Calculated properties

1. BiSbTeSe₂(0001) surface (R3m, #160): HSE06, as a correction to r2SCAN+rVV10 (remark: from the mean of two unlike faces) HSE06 ionisation potential (IP) 4.96 eV, depth of the HSE06 conduction band edge below the vacuum level at the most stable surface 4.44 eV
2. Ti₁₀Sn₃Sb₃ (P6̄2m, #189): r²SCAN mass density 6.59 g/cm³, energy relative to competing phases 18 meV/atom, cohesive energy of the solid 4.49 eV/atom, N(E_F) 0.53 per eV per atom
3. Al4Ge2O8(OH)F3 (Pc): an optimally tuned hybrid (PBE-based, with a spin-orbit correction) theoretical energy difference ΔE_g between the smallest direct and fundamental band gaps using the optimally tuned (OT) hybrid 0.00 eV
4. MgV₄O₁₀ (P1̄, #2): r2SCAN+U (on a learned potential's structures, which DFT didn't relax again where its forces were small, with any size correction from that potential's own relaxations) E_m (H_i, 3D) 1.02 eV